Calculated properties

Crystal; Space group; Case; Theory; Remark; Result
triclinic CGe₅Sn₆; P1; phosphorus-for-germanium substitution (site 5 of 5), substituted fraction x = 1/10; HSE06; -; density of states within about 0.4 eV of the Fermi level 0.131 states/eV per atom
RhGa4Al; I4/mcm; -; PBEsol; -; density of states within about 0.4 eV of the Fermi level 0.385 states/eV per atom
tetragonal O₃SnTi; -; -; GW (G₀W₀@HSE06); -; "onset of strong absorption (10 per μm) 4.159 eV; reflectance at 589 nm 16.57 %; refractive index at 589 nm 2.373; extinction coefficient at 589 nm 0.000; refractive index at 193 nm 2.867; extinction coefficient at 193 nm 0.963"
tetragonal Cu₃PdPt₂; P4/mmm; -; r2SCAN; -; density of states within about 0.4 eV of the Fermi level 0.977 states/eV per atom
Ca2Pt2Sn; Immm; (100) surface, 8.9 Å film; N12; doubtful: it includes the strain energy of another functional's geometry; surface energy 1.0 J/m2
SrPbHf2O6; Cm; -; SevenNet-l3i5 (machine-learned potential); -; volume 16 Å³/atom
Mg3Ir2CuIn3; P-62m; (10-10) surface, 6.6 Å film; HSE06; -; density of states within about 0.2 eV of the Fermi level 0.305 states/eV per atom
orthorhombic Hf₅Zn(010) surface; Cmmm; slab thickness = 19.4 Å; HISS; doubtful: it includes the strain energy of another functional's geometry; surface energy 2.1 J/m2